DFT results

compound & space group & case & functional & result \\
\hline
cubic CaSe (100)/PbFCl-type LaSF (001) heterostructure & - & - & r2SCAN+rVV10 with HSE06 band edges & VBM of CaSe relative to LaSF 0.946 eV; CBM of CaSe relative to LaSF 1.44 eV \\
HfTa$_3$N$_6$ & P2$_1$/m, monoclinic & (10$\bar{2}$) face & r2SCAN & E$_{vac}$ − E$_F$ 3.64 eV \\